DFT results

crystal  space group  system  method  remark  E<sub>rel</sub> (reference: C2/m ordering, 50% unlike pairs) [meV/atom]
C<sub>3</sub>Nb<sub>4</sub>Ta<sub>2</sub>  C2/m, monoclinic  C2/m order with 44% unlike pairs  SevenNet-0 (machine-learned potential)  -  4.131
HfN<sub>2</sub>Zr  C2/m, monoclinic  C2/m order with 58% unlike pairs  SevenNet-l3i5 (machine-learned potential)  -  -0.641
CHf<sub>3</sub>N<sub>2</sub>  C2/m, monoclinic  -  AM05  doubtful: it includes the strain energy of another functional's geometry  9.721
Mg2ZnO3  C2/m  C2/m order with 44% unlike pairs  DFT (PBEsol)  -  2.399